Computed values

According to r2SCAN+D4, ordered Ba<sub>0.5</sub>Sr<sub>0.5</sub>Al<sub>0.5</sub>Ga<sub>1.5</sub>O<sub>4</sub> [P3] (remark: doubtful: the cell and its end members may not have kept one structure) has an energy of mixing from BaSrAl4O8 and BaSrGa4O8 in the P-31m structure of 1.089 meV/atom.
According to MACE-MPA-0 (machine-learned potential), ordered Ba<sub>0.5</sub>Sr<sub>0.5</sub>AlGaO<sub>4</sub> [P-3] (remark: doubtful: the cell and its end members may not have kept one structure) has an energy of mixing from BaSrAl4O8 and BaSrGa4O8 in the P-31m structure of -0.364 meV/atom.